Calculated properties

With r2SCAN+rVV10, we obtain for the reaction O-H* + HfCl4 → O-HfCl3* + HCl at a full inhibitor layer of isopropanol (bound by iPrOH + OH* → C3H7O* + H2O; 5.0 per nm²) on amorphous HfO2 with 6.7 OH per nm² (1.19 nm² cell) (remark: not checked against measurements; from a constrained structure, not a true saddle; one patch of a glass that a learned potential made) a transition-state level, with the zero of energy at the separated reactants of 1.82 eV, a reaction barrier from the adsorbed state of 2.27 eV and a transition-state energy difference between the inhibited and uninhibited surfaces (inhibited − uninhibited, each at its best site) of 3.46 eV. With ωB97M-V//r2SCAN+rVV10, we obtain for Mo(CO)6 adsorbed on a full inhibitor layer of (dimethylamino)dimethyl(octyl)silane (bound by SiMe2(nOct)(NMe2) + H* → SiC10H23* + C2H7N; 2.8 per nm²) on amorphous SiO2 with 4.1×10¹⁴ OH/cm² (1.45 nm² supercell) (remark: not checked against measurements; one patch of a glass that a learned potential made; the slab has a lower form) a molecular ΔE_ads (negative for binding) of -0.84 eV. Calculations on the reaction Si(OH)(OtBu)3 → Si(OtBu)3* + OH* (Si(OH)(OtBu)3 = tris(tert-butoxy)(hydroxy)silane) at a full inhibitor layer of butanethiol (bound by BuSH → C4H9S* + ½ H2; 6.1 per nm²) on bare W(110) slab (1.48 nm² supercell, gas pressure 10 Pa) with transition-state theory on r2SCAN+rVV10 (remark: not checked against measurements; a surface atom is drawn up, over an unknown barrier; from a constrained structure, not a true saddle; its electronic state is in doubt; the final products' energy is unknown; with estimated vibrations) yield a log10(net TOF / s⁻¹) at 150 °C, without competing reactions of -117.2, a log10(net TOF / s⁻¹) at 250 °C, without competing reactions of -95.6 and a log10(net TOF / s⁻¹) at 350 °C, without competing reactions of -80.9. With transition-state theory on rev-vdW-DF2//r2SCAN+rVV10, we obtain for the reaction [C4H10Si]H* + Ru(EtCp)2 → [C4H10Si]Ru(EtCp)* + EtCpH (Ru(EtCp)2 = bis(ethylcyclopentadienyl)ruthenium) at a full inhibitor layer of butylsilane (bound by SiH3(nBu) → SiC4H11* + ½ H2; 5.6 per nm²), less one molecule per cell, on bare TiN(100) surface (1.78 nm² supercell, gas pressure 10 Pa) (remark: not checked against measurements; from a constrained structure, not a true saddle; other bonds change too; with estimated vibrations) an Arrhenius activation energy for reaction from the adsorbed state (250 °C) of 5.64 eV, a log10 of the first-order rate constant for reaction of the adsorbed species, in s⁻¹, at 250 °C of -40.8 and a log10 of the reaction probability per impingement at T = 250 °C of -54.8. Calculations on the reaction MoCl5 → MoCl4* + Cl* at a full inhibitor layer of aniline (bound by aniline → C6H6N* + ½ H2; 4.0 per nm²) on Ru(0001), with a quarter layer of O in hcp hollows (2×2) (1.76 nm² cell) with r2SCAN+rVV10 (remark: not checked against measurements; the top may be a constrained point on the way into the layer) yield a transition-state level, with the zero of energy at the separated reactants of -1.04 eV and a transition-state energy difference between the inhibited and uninhibited surfaces (inhibited − uninhibited, each at its best site) of 3.17 eV. Calculations on HfCl4 adsorbed on a full inhibitor layer of pyridine (bound by pyridine → C5H4N* + ½ H2; 4.7 per nm²), less one molecule per cell, on bare Cu(111) (1.48 nm² cell) with transition-state theory on rev-vdW-DF2//r2SCAN+rVV10 (remark: not checked against measurements; it binds more strongly between the inhibitors; rates may be too high at low temperature; with estimated vibrations) yield a lg(k_des/s⁻¹), molecular desorption, T = 150 °C of 10.4, a lg(k_des/s⁻¹), molecular desorption, T = 250 °C of 11.6 and a lg(k_des/s⁻¹), molecular desorption, T = 350 °C of 12.4.